First-principles data

According to TASK, ordered Ga₀.₈Al₀.₂P (I4̄m2) (at 1.5 GPa) has a lowest photon energy hν with α ≥ 10 μm⁻¹ of 3.772 eV, a reflectance at 589 nm of 24.43 %, a 589 nm refractive index of 2.955, an extinction coefficient κ (λ = 589 nm) of 0.000 and an extinction coefficient κ (λ = 193 nm) of 2.906.
Experimentally, unstrained S (orthorhombic, Fddd) has a refractive index of 2.04 (at 589 nm, anisotropic crystal). According to GW (G0W0 from PBEsol), cyclohexasulfur (S) (-2.25% (112̄0) biaxial strain, out-of-plane dimension fixed) has a lowest photon energy hν with α ≥ 10 μm⁻¹ of 4.499 eV, a reflectance at 589 nm of 17.19 %, a 589 nm refractive index of 2.417, an extinction coefficient κ (λ = 589 nm) of 0.000, a 193 nm refractive index of 2.215 and an extinction coefficient κ (λ = 193 nm) of 1.565.